DFT results

With rev-vdW-DF2, we obtain for substitutional O at the Al site 4.1 Å below the Al/Co-terminated CoAl(110) surface (off-site relaxation of O) (remark: this method missed its lab check on pure metals) a formation energy of substitutional O on the Al site relative to H$_2$O(g) − H$_2$(g) and Al(s) of 4.32 eV.